Task: estimate the r2SCAN result for FeCo$_{3}$Ni$_{4}$B$_{4}$ (Amm2).
Answer: average distance between Co and its 15 nearest neighbours 2.456 angstrom